| Formula | Symmetry | Theory | Bulk modulus B [GPa] | experiment |
|---|---|---|---|---|
| ZrMoN | P4/nmm | r²SCAN | 257 | - |
| Sc4NiZn2Ga | R-3m | r²SCAN | 91 | - |
| Mn4CsCl9 | I41/a | r²SCAN+U+rVV10 | 23 | - |
| CrB-type calcium monosilicide | - | r²SCAN | 57 | - |
| BaNi2Ge2 | Pnma | r²SCAN | 65 | - |
| C22H18Cu4I4N4S2 | P-1 | r²SCAN+rVV10 | 13 | - |
| Ru5FeTi4 | P4/mmm | r²SCAN | 229 | - |
| Tm2Cu2In | P4/mbm | r²SCAN | 83 | - |
| Sr2In2Bi2Sb | C2/m | r²SCAN+rVV10 | 33 | - |
| PtCo2 | I41/amd | r²SCAN | 224 | - |
| sodium sulphide | P63/mmc | r²SCAN | 32 | Na2S (antifluorite, Fm-3m): bulk modulus = 49.4 GPa |
| Rh2MoV | Cmmm | r²SCAN | 271 | - |
| Ir3Sc2Si | R-3m | r²SCAN | 212 | - |
| C14H28CoNa2O20 | P-1 | r²SCAN+U+rVV10 | 29 | - |
| SrV2O9P2 | Pnma | r²SCAN+U | 100 | - |
| InVO5P | P-1 | r²SCAN+U | 114 | - |
| Ir3TiY2 | P63/mmc | r²SCAN | 174 | - |
| Au4Sc3Ge2 | P-62m | r²SCAN | 122 | - |
| Zr2AsP | P63/mmc | r²SCAN | 135 | - |
| Sr4Ba3O7 | Immm | r²SCAN | 82 | - |
| RuLi4H6 | R-3c | r²SCAN | 29 | - |
| Nb4Ta | I4/m | r²SCAN | 181 | - |
| Pd12FeCr3 | P4/mmm | r²SCAN | 171 | - |
| InLaCa2O | P4/mmm | r²SCAN | 60 | - |